Simulation summary

Within SevenNet-0 (machine-learned potential), Cu2HgPbS4 [I-42m] (under 3 GPa) is found to have a lowest zone-center optical phonon frequency (negative if imaginary) of 34.37 cm⁻¹.